Crystal, Case, Method, Remark, Result
monoclinic ZrO2, "interstitial C, net spin moment: 0 μB for charge +2, 1 μB for charge +1", HSE06 hybrid DFT, one charge is never the lowest (negative U); the host also self-traps holes; such values missed their lab check, "PL FWHM (0 K, hole capture, initial charge +1) 0.71 eV"
the aqueous cleavage of the Si-N bond of Si(NH2)(OH)2-N(SiH3)2 (a cluster model of silicon nitride) by water (helped by NH3), "3 further explicit waters, etchant at 1 mol/L, associative path", ωB97M-V/SMD//B3LYP-D4, this method missed its lab check, "Gibbs free energy of the reactant complex relative to the separated reactants at 25 °C 17.3 kJ mol⁻¹; Gibbs energy of activation for TS1 measured from the separated reactants (Si-O formation and H transfer, 25 °C) 57.3 kJ mol⁻¹; ΔG(INT1, adduct) at 25 °C relative to separated reactants 51.0 kJ mol⁻¹; Gibbs free energy of the second transition state (H transfer) relative to the separated reactants at 25 °C 68.0 kJ mol⁻¹; ΔG of the second intermediate vs. separated reactants (adduct, 25 °C) 8.8 kJ mol⁻¹; free energy of adduct intermediate IM3 with respect to the isolated reactants at 25 °C 64.2 kJ mol⁻¹"